BaAgAu4Sn2 in R-3m
functional: r²SCAN
λ_dip (reflectance): 410 nm
R at the reflectance dip: 54 %